{"compound": "W_2 cluster on NH2/H-terminated Si(100)-(2×1) (one NH2 and one H per dimer, all NH2 on the same side of the dimer row)", "system": "putative global minimum, including any reaction with the surface", "method": "HSE06+D3(BJ)//r2SCAN+rVV10", "remark": "the same calculation in r2SCAN+rVV10 missed its lab check; an atom lies within the surface; may include a change of the surface itself; includes the cost of raising sunken adatoms to the surface; it reacts with the surface, and a lower structure may well be missing; the program warned about an electronic state", "energy per atom to break the cluster up completely into isolated adatoms on the surface [eV]": 0.89}
{"compound": "gaseous NbF5", "method": "ωB97X-D3(BJ)", "dipole moment μ [D]": 0.01}
{"compound": "a Si dangling bond (backed by three Si) near the interface of HfO2 on Si(001)", "system": "0.7 Å into the Si from interface 2, the lower (001) face of Si against HfO2, total charge 0, reaction: Si-H → bare Si + H in a nearby bond", "method": "r2SCAN + transition-state theory with a kT/h prefactor", "remark": "one path at one site in one model; the products have a lower arrangement; the same calculation in HSE06 missed its lab check", "common logarithm of the zero-point-corrected back-reaction rate in s⁻¹ at 125 °C": 7.1, "common logarithm of the zero-point-corrected back-reaction rate in s⁻¹ at 400 °C": 9.7}
{"compound": "aqueous cleavage of the Si-O bond of Si(CH3)3-OSi(OH)3 (a cluster model of a silylated oxide or low-k film) by water", "system": "adduct-free direct route in pure H₂O, 3 explicit waters in addition to the reactants", "method": "LC-ωPBE-D3(BJ)/SMD//B3LYP-D4", "remark": "this method missed its lab check", "ΔG(separated reactants → reactant complex) at 25 °C [kJ/mol]": 8.3, "Gibbs free energy of the transition state (Si–O formation, Si–O cleavage and 3 H transfers) relative to the separated reactants at 25 °C [kJ/mol]": 149.2, "G(product complex) − G(separated reactants) at 25 °C [kJ/mol]": 27.6}